Computed values

Calculations on monoclinic AsBi<sub>3</sub>Te<sub>3</sub>(010) surface in No. 11 (8.6 Å film) with BLYP (remark: doubtful: it includes the strain energy of another functional's geometry) yield a surface energy γ of 0.01 J/m^2.